First-principles data

[DFT-r2SCAN] Bi2MgPtO6 (space group P2_1/c, monoclinic): Bi rms displacement from equilibrium along a, ⟨u_a²⟩^(1/2), at 298 K = 0.074 Å, root-mean-square displacement of bismuth atoms along b at 298 K = 0.075 Å, rms displacement of Bi along c at 298 K = 0.075 Å, Mg rms displacement from equilibrium along a, ⟨u_a²⟩^(1/2), at 298 K = 0.080 Å, root-mean-square displacement of magnesium atoms along b at 298 K = 0.076 Å, rms displacement of Mg along c at 298 K = 0.076 Å